First-principles data

r2SCAN predicts that cubic RhW3 (space group Fm-3m) (remark: without LO-TO splitting) has an ω_max(Γ) of 179 cm⁻¹.

BLYP predicts that tetragonal Cu2PtTi (space group P4/mmm) (remark: without LO-TO splitting) has an ω_max(Γ) of 201 cm⁻¹.

HSE06 gives trigonal AlBaAs2O8 (space group P-3m1) (constrained to the BaAlP2O8 lattice) a frequency of the lowest Γ-point optical mode (negative values denote imaginary frequencies) of -157.6 cm⁻¹.

PBEsol predicts that tetragonal ordered Sr2Zn0.5Mg0.5 (space group P4/mmm) has a volume per atom of 38 Å3/atom.

SevenNet-0+D3(BJ) (machine-learned potential) gives TaNbO2Br4I2 (space group Cm) a volume per atom of 27 Å3/atom.

evGW0@PBEsol gives triclinic CaBr3 (space group P-1) a theoretical direct band gap of 4.409 eV.

PET-MAD-S 1.6 (machine-learned potential) gives tetragonal RuBa2N2 (space group I4/mmm) a volume per atom of 22 Å3/atom.

HSE06 predicts that cubic ZrSi (space group Fm-3m) (remark: doubtful: it includes the strain energy of another functional's geometry) has a relative energy vs. the Cmcm polymorph of 252.7 meV per atom.